Computed values

Calculations on a Zn atom (with a share of the trapped electrons; neighbours O at 1.89, 1.94 and 2.07 Å; nearest metal In at 2.50 Å; 3.5 Å from the defect) at interstitial H (charge -1; as a hydroxyl; nearest metals Ga at 2.5 Å, Zn at 2.6 Å, Ga at 2.6 Å, In at 2.8 Å and Ga at 3.0 Å) in amorphous InGaZnO4 (cooled at 270 K/ps) with HSE06 on r2SCAN geometries (remark: such values missed their lab check; a learned potential made the glass; metals trap two of the electrons, and in HSE06 such forms are almost never as stable as charge +1; includes a lasting rearrangement of the glass) yield a C_Q(⁶⁷Zn) of 22.9 MHz and a ηQ of 0.17.